DFT results

Formula; Symmetry; Theory; Remark; Energy of mixing from BiVO4 and SbVO4 in the I41/a structure [meV/atom]
BiSbV₂O₈; I4̄; TM; doubtful: the cell and its end members may not have kept one structure; 3.561